{"formula": "tetragonal Ga3CuAs2Se2", "sg": "P-4m2", "case": "under an applied pressure of 4.5 GPa", "xc": "GGA-PBEsol", "mean atomic volume [Å³/atom]": 20.9}
{"formula": "monoclinic Cr2PbI6", "sg": "C2/m", "xc": "PBEsol+DMFT", "largest local d moment surviving at long times in the paramagnet [μB]": 4.042, "largest unscreened (instantaneous) d-shell local moment [μB]": 4.101}
{"formula": "zinc blende BN", "case": "shear strain of +2.25% between the [110] and [001] directions", "xc": "r²SCAN", "elastic strain energy [meV atom⁻¹]": 4.342, "tangential stress [GPa]": 10.49}
{"formula": "cubic PtCs2", "sg": "Fm-3m", "xc": "PBE0", "theoretical E_gap [eV]": 2.68}
{"formula": "L12 Mn3Ge", "sg": "Pm-3m", "case": "(001)-plane biaxial strain: +2%", "xc": "mBEEF", "remark": "doubtful: the cell isn't fully relaxed", "magnetic moment [μB/atom]": 1.78, "measured": "unstrained Mn3Ge (D0_22, I4/mmm): saturation moment per atom 0.23 μB (298 K, composition Mn3.4Ge)"}
{"formula": "monoclinic InAlGa4N4SbP", "sg": "Cm", "xc": "r²SCAN", "mean atomic volume [Å³/atom]": 15.2}
{"formula": "GaB2P3", "sg": "Imm2", "xc": "DFT-LDA", "formation energy from the elements [eV per atom]": -0.32}
{"formula": "rhombohedral AlTe", "sg": "R-3m", "xc": "rev-vdW-DF2", "formation energy from the elements [eV per atom]": -0.40}